Calculated properties

compound	symmetry	theory	remark	formation energy [eV/atom]	expt.
rhombohedral magnesium gallium oxide	R3m, no. 160	SevenNet-l3i5 (machine-learned potential)	-	-2.11	-
orthorhombic Al2Cu3Ni3	Pmm2, no. 25	DFT (r2SCAN)	-	-0.31	-
trigonal CoNi2Pd	P3m1, no. 156	DFT-LDA	doubtful: it includes the strain energy of another functional's geometry	0.11	-
rutile titanium(IV) oxide	P4_2/mnm, no. 136	DFT (PBE)	-	-3.03	formation enthalpy -944.75 kJ/mol (rutile, 298 K)